1. Rb2PbZnF6 (Fm-3m): SCAN (remark: doubtful: it includes the strain energy of another functional's geometry) formation energy -2.73 eV per atom
2. TaCrSiC3 (P3m1): DFT (PBEsol) (remark: without LO-TO splitting) highest zone-center phonon frequency 744 cm⁻¹
3. hexagonal zirconium vanadium boride ZrVB₄ (P6/mmm, No. 191), 1 + 1 superlattice: DFT (PBEsol) density of states within about 0.4 eV of the Fermi level 0.320 states/eV per atom, Drude plasma energy (mean over directions) 5.783 eV, Drude plasma energy (in the basal plane) 6.068 eV, Drude plasma energy (along c) 5.166 eV, resistivity times mean free path, ρλ (mean over directions) 9.009 10⁻¹⁶ Ω m², resistivity times mean free path, ρλ (in the basal plane) 8.231 10⁻¹⁶ Ω m²
4. monoclinic hafnium titanium selenide Hf₂TiSe₆ (C2/m, No. 12): optB88-vdW volume 24.5 Å³ per atom